Within r2SCAN, GaInPAs (R3m, #160) (uniaxial strain ∥ [0001]: -0.75%) is found to have a minimum optical phonon frequency ω_min at the Γ point (imaginary modes negative) of 61.28 cm^-1.

Within rigid-ion Morse (force field), Ti2GeO6 (C222, #21) is found to have a minimum optical phonon frequency ω_min at the Γ point (imaginary modes negative) of 13.18 cm^-1.